{"compound": "Al2SbAs", "space_group": "R-3m", "method": "PET-OMat-S (machine-learned potential)", "bulk modulus B [GPa]": 53}
{"compound": "orthorhombic WTaSe4", "space_group": "Cmm2", "lab value": "W0.50Ta0.50Se2 (alloy, CdCl2 type, R-3m): density = 8.999 g/cm³ (powder, X-ray density)", "method": "r2SCAN+rVV10", "ρ [g cm⁻³]": 8.681, "average nearest-neighbour interatomic distance [angstrom]": 2.549, "a-axis length [angstrom]": 3.396, "b lattice parameter [angstrom]": 13.10, "c-axis lattice parameter [angstrom]": 5.855, "Ta-site bond length averaged over the 6 nearest neighbours [angstrom]": 2.580}
{"compound": "rhombohedral Pb2ScBiO6", "space_group": "R-3", "method": "optPBE-vdW", "remark": "doubtful", "hole effective mass (harmonic mean over directions) [m_0]": 1.559}
{"compound": "triclinic Cr2VNb2N5", "space_group": "P1", "system": "Cm site ordering", "method": "MACE-MPA-0 (machine-learned potential)", "energy relative to the ordered C2/m structure [meV per atom]": -44.97}
{"compound": "Na2UBr6", "space_group": "Fm-3m", "method": "TM", "remark": "doubtful", "density of states within about 0.2 eV of the Fermi energy [states/eV per atom]": 1.036, "spin polarization near the Fermi level [%]": 100}
{"compound": "AsCl5", "space_group": "P21/c", "method": "rVV10", "bulk modulus B [GPa]": 12}
{"compound": "hexagonal CoIr3Ge2", "space_group": "P-6m2", "system": "at a pressure of 4 GPa", "method": "PET-OMAD-S (machine-learned potential)", "V/N [Å3/atom]": 13.3}
{"compound": "trigonal ZrSnS2Se2", "space_group": "P3m1", "system": "(0001) biaxial strain, ε = -1.2%", "method": "r2SCAN+D3(BJ)", "strain along the (0001) plane normal [%]": 0.690}